Simulation summary

MgSeO (space group #146), N substitutional on O (site 2 of 2), site fraction 1/8; GGA-PBE; substitutional energy 3.76 eV
BaSrRuSnO6 (space group #82); r²SCAN (remark: doubtful: it includes the strain energy of another functional's geometry); E_f -2.19 eV/atom
HfGeO4 (hafnium germanate) (space group #65), Ga substitutional on Ge, ε_biaxial = -0.8%, strain plane (010) in the ordered-cell basis, doping level 1/4; MACE-MPA-0 (machine-learned potential); substitutional energy 0.61 eV
CaSiGe (space group #156); GGA-PBEsol; density of states within about 0.4 eV of the Fermi energy 0.154 states/eV per atom
Mo2S3Se (space group P21/m), sheet, 3 layers; LDA (remark: doubtful); CBM effective mass 0.62 mₑ
AgCuAl (space group #44), (010) face, 7.9 Å thick film; GGA-PBEsol; γ_surf 1.50 J/m²
Ni2AsSb (space group #187), (11-20) face, 9.4 Å thick film; r²SCAN; work function Φ 4.81 eV
W3GeSi5 (space group #44); PET-MAD-S 1.6 (machine-learned potential); E_f -0.22 eV/atom